DFT results

BiAg3O4 [P-43n, #218]; WC (remark: doubtful: it includes the strain energy of another functional's geometry); ΔEf: -0.38 eV/atom
PbCd2GeP4 [I-4, #82]; PBEsol; VRH shear modulus G: 30.55 GPa; Young's modulus E in the Hill approximation: 79.31 GPa; highest Gamma-point phonon wavenumber of the calculated cell: 355.9 cm^-1; ΔE_mix vs. I-42d CdGeP2 and I-42d CdPbP2: 4.973 meV atom⁻¹; polycrystalline Poisson's ratio ν (Hill average): 0.298; longitudinal wave speed cL in a polycrystal: 4.440 km/s
Cu3N [Pm-3m, #221], Cl_N defect, 1/8 substitution; LDA (remark: doubtful: it includes the strain energy of another functional's geometry); substitutional energy: 0.48 eV
CoIr4, film, in (0001) orientation,, t_film ≈ 11 Å, surface ∥ parent {111}_cubic, outermost Ir → Rh; LDA+SOC; DOS near EF (about ±0.2 eV): 1.469 states/eV per atom; maximum atom-resolved spin moment: 1.301 Bohr magnetons; largest magnitude of the atomic orbital moment μL: 0.095 Bohr magnetons
Ni5Ti [F-43m, #216]; PBEsol; mean atomic volume: 11.3 A^3/atom
Co8Rh [I4/mmm, #139]; HSE06 (remark: doubtful: it includes the strain energy of another functional's geometry); ΔEf: -0.13 eV/atom
ZrTl2Se3 [P21/m, #11], neutral V_Se defect (3-fold site), 24-site supercell, all Δμ = 0 relative to the elemental phases; PET-OMat-S (machine-learned potential); formation energy: 3.00 eV
PdMnNb2 [P4/mmm, #123], Pt_Pd defect, 1/8 substitution; PBEsol; substitutional energy: -0.59 eV
InSiTe3 [P-31m, #162], nanosheet, 2-layer; r²SCAN+D4; hole effective mass mh* harmonically averaged over directions: 0.323 m_0
Ti6Co7Al16 [Fm-3m], Zn substituting for Co (site 1 of 2), 1 in 7; rMS-RPBEl (remark: doubtful: it includes the strain energy of another functional's geometry); substitutional energy: 1.40 eV
ordered Hf1.5Zr0.5BiP [P3m1, #156]; HSE06; theoretical electronic band gap: 0.00 eV
SrSi7P10 [P1], Ge substituting for P (site 3 of 10), 1 in 20; r2SCAN; unit-cell parameter a: 6.196 angstrom; b-axis lattice constant: 8.051 angstrom; lattice constant c: 8.261 angstrom; average of the 3 shortest interatomic distances from the doping site: 2.364 angstrom; relative change in volume per atom: 0.943 %
BiIn2O5 [C2/c, #15]; r2SCAN; ΔEf: -1.46 eV/atom
Co6U3ScGe2 [P3m1, #156]; PBEsol+SOC; theoretical electronic band gap: 0.00 eV
L12 Pd3Fe, Zn_Pd defect, 1/24 substitution; PBEsol; DOS near EF (about ±0.4 eV): 1.000 states/eV per atom; spin polarization near the Fermi level: -55.58 %; total magnetic moment per cell: 33.49 Bohr magnetons; maximum atom-resolved spin moment: 3.318 Bohr magnetons
AlGa2Zr6(10-10) slab [P-62m, #189], d_slab = 19.5 Å; HSE06; theoretical electronic band gap: 0.00 eV
Cr3Si-type SnMo3, Au_Mo defect, 1/24 substitution; vdW-DF2; DOS near EF (about ±0.4 eV): 0.729 states/eV per atom
In2IrBa [R3m, #160], Sn_In defect (site 2 of 2), 1/16 substitution; LDA; DOS near EF (about ±0.4 eV): 0.549 states/eV per atom
Ti5NbCo6 [C2/m], Cu substituting for Co (next to 5 Co, 2 Nb and 6 Ti), 1 in 12; BEEF-vdW; DOS near EF (about ±0.4 eV): 0.964 states/eV per atom
monoclinic Nb6C5 [C2/m], Pb substituting for Nb (site 2 of 2), 1 in 18; HSE06; DOS near EF (about ±0.4 eV): 0.287 states/eV per atom
PdCoTi2(110) slab [P4/mmm, #123], d_slab = 4.0 Å; PBEsol+DMFT; maximum long-time d-shell magnetic moment in the paramagnetic phase: 0.272 Bohr magnetons; largest instantaneous d-electron local moment: 1.671 Bohr magnetons; quasiparticle mass renormalisation: 1.267
WAg2Se4 [I-42m, #121], nanosheet, 1 ML; vdW-DF3-opt1 (remark: doubtful: it includes the strain energy of another functional's geometry); ΔEf: -0.06 eV/atom
NiNa2RbO2(100) slab [I4/mmm, #139], d_slab = 4.6 Å; PBEsol; electron work function: 1.81 eV
Zr3S2Se3Te, nanosheet; HSE06; unit-cell parameter a: 3.788 angstrom; b-axis lattice constant: 19.66 angstrom; out-of-plane distance between the outermost atoms: 3.441 angstrom
CaPtPdAl2 [P4/nmm], neutral Ca interstitial, 30-atom cell, from the pure elements; r2SCAN; formation energy: 2.79 eV
Mo2WTa3 [Cmmm, #65]; r²SCAN+SOC; DOS near EF (about ±0.2 eV): 0.724 states/eV per atom
Cu9LaSr2 [C2/m, #12]; HSE03; DOS near EF (about ±0.4 eV): 0.440 states/eV per atom
Cu3Co [C2/m, #12]; PBEsol; net magnetic moment μ: 0.35 Bohr magnetons per atom
CuBaSb(11-20) slab [P63/mmc, #194], d_slab = 4.5 Å; N12-SX; ionization energy: 3.46 eV
AgPt4La [F-43m, #216], Zn_Ag defect, 1/8 substitution; HSE06 (remark: doubtful: it includes the strain energy of another functional's geometry); substitutional energy: -0.61 eV
FeIr2 [P-3m1], (11-20) surface, 6.7 Å film; HSE06; theoretical electronic band gap: 0.00 eV
Pt6Cu5As [Immm], (001) surface, 17.6 Å film; r2SCAN; surface formation energy: 2.06 J/m²